We ran r2SCAN+rVV10 on germanium (100) surface, initially bare with p(2×2) buckled dimers, with 3.1 × 10¹⁴ Br atoms/cm² adsorbed (surface area of 1.28 nm² per cell) (remark: from a provisional projection) and found that its arithmetic mean of the Br-Ge ICOHP over added Br atoms bonded to 1 Ge is -5.75 eV and its mean ICOBI per Br–Ge bond, added Br with 1 Ge neighbors is 0.92.

When (100)-(2×1) Si<sub>0.5</sub>Ge<sub>0.5</sub> with a single H on each dimer atom, after trading 6.5 H per nm² for Br (surface area of 1.23 nm² per cell) is calculated with r2SCAN+rVV10 (remark: from a provisional projection; one random arrangement of the alloy), the arithmetic mean of the Br-Ge ICOHP over added Br atoms bonded to 1 Ge is -5.82 eV and the mean ICOBI per Br–Ge bond, added Br with 1 Ge neighbors is 0.92.